Calculated properties

formula	symmetry	system	method	remark	result
gaseous RhOCl2	-	name: dichlorooxorhodium	CCSD(T)//ωB97X-D3(BJ)	not checked against measurements	vertical ionization energy 10.48 eV; EA_ad 3.45 eV; negative-ion vertical detachment energy 4.01 eV
MgO	#225	PKA on the Mg sublattice, 184-atom cell, T = 0 K, struck atom bound to 6 O atoms, initial momentum tilted about 3° from [111] and 52° from the direction of a bonding partner, O atom 3.6 Å forward along the recoil axis at a lateral offset of 0.2 Å	r2SCAN molecular dynamics	this method missed its lab check in oxides; from the kinematics of one head-on collision with a free atom	E_min of Xe ions to transfer E_d (any surviving defect) 122 eV; knock-on threshold E_th (incident electron energy, any stable defect) 485 keV
second transition state in the aqueous oxidation of the Ge-Si bond of Ge(OH)2F-SiH3 (a cluster model of SiGe) by HO2⁻	-	3 further explicit waters, etchant at 1 mol/L, multistep oxidation; at this point: Si-O forms and Ge-O breaks	ωB97M-V/SMD//B3LYP-D4	-	Wiberg index of the scissile Ge–Si bond to the leaving group 0.89; intrinsic atomic orbital partial charge on the central germanium atom 1.35 e; IAO charge on the leaving Si 0.47 e
wurtzite AlN	P63mc	Au on Al's site, charge +1, 3 unpaired electrons, no free-carrier scattering, 1e20 defects/cm³	r2SCAN + T-matrix and Boltzmann transport	this method missed its lab check on dopants that give free carriers; the defect's scattering is probably a little low; leaves out scattering by the defect's spin or reorientation	in-plane (⊥ c) lattice thermal conductivity at 300 K 112 W m-1 K-1; c-axis lattice thermal conductivity κ_L at 300 K 121 W m-1 K-1
CH3 on the (0001) surface of ruthenium	-	-	RPBE//rev-vdW-DF2	the same calculation in rev-vdW-DF2 missed its lab check	energy of adsorption (negative = exothermic) -1.78 eV; ΔE_form (ref. CH4(g) and H2(g)) 0.59 eV
Co(CH2CHCH2)(CO)3* → Co(CH2CHCH)(CO)3* + H* on Si-precovered Co/Si-terminated CoSi(100) (14.1 Si/nm²)	-	A = 1.56 nm²	r2SCAN+rVV10//rev-vdW-DF2	the same calculation in rev-vdW-DF2 missed its lab check on clean surfaces' barriers; the surface itself rearranges; an adsorbed state may be short-lived; the slab's lower magnetic state isn't used	activation barrier for the back reaction starting from separately adsorbed products 2.04 eV
rupture of the silicon–oxygen bond of the low-k organosilicate model compound Si(OSiH3)2(CH3)-OSiH3 by H2SO4 in an aqueous medium	-	3 extra explicit H2O, [preassociated etchant] = 1 M, associative mechanism	ωB97M-V/SMD//B3LYP-D4	this method missed its lab check	activation free energy at 25 °C (largest rise from the reactants or any earlier minimum) 82.3 kJ mol⁻¹; log10 of the pseudo-first-order Eyring rate constant per bond in s⁻¹ at 25 °C and 1 mol/L preassociated etchant -1.6
polar o-Hf0.5Zr0.5O2 with 6.25% of the cations replaced by La and 1.56% of the O sites left vacant as compensation	-	(001) film, +3% biaxial strain, one Hf15Zr15La2O63 SQS	r2SCAN+rVV10	-	volume per cation 35.68 Å³; mean polar shift of the anions from ideal fluorite positions 0.228 angstrom; average in-plane stress (positive = tensile, negative = compressive) 10.0 GPa
the reaction AlH(N(CH3)2)2* → AlH(N(CH3)2)* + N(CH3)2* on Al/Sc-terminated Al3Sc(111)	-	-	optB88-vdW//rev-vdW-DF2	the same calculation in rev-vdW-DF2 missed its lab check	activation barrier relative to the adsorbed reactant 0.78 eV; E_TS relative to the gas-phase reactant -1.39 eV
carbon-doped oxide (SiCOH) with one CH3 for every three Si (amorphous Si30C10O55H30 model)	-	one CH4 molecule	transition-state theory on r2SCAN+rVV10	not checked against measurements; the glass is a bond-switching model; uncertain by an order of magnitude or more; a real film may be far more permeable; in some cells a lower path may be missing	base-10 logarithm of the dilute-gas permeability P in mol/(m s Pa) at 25 °C, median across 5 cells -24.7; base-10 logarithm of the dilute-gas permeability P in mol/(m s Pa) at 200 °C, median across 5 cells -20.9; base-10 logarithm of the dilute-gas permeability P in mol/(m s Pa) at 400 °C, median across 5 cells -18.9
gas-phase silylation WH2Cp2 + SiH4 → WH2(SiH3)Cp + CpH	-	-	ωB97X-D3(BJ)	-	interatomic distance R(H-C) of the newly created bond in the second product 1.11 angstrom; H-C Mayer BO (bond formed, product 2) 0.92
baddeleyite-type HfO2	-	hydrogen interstitial next to carbon at the oxygen position (H_i–C_O), at the O site with 3 Hf neighbors (average distance 2.08 Å), spin moment 1 μB in the +2 charge state and 0 μB in the +1 charge state	HSE06 hybrid DFT	it has rearranged away from the named sites; one charge is never the lowest (negative U)	generalised configuration coordinate offset ΔQ between the +2 and +1 charge states 2.40 amu^½ Å; maximum ionic displacement between the +2 and +1 charge states 0.22 angstrom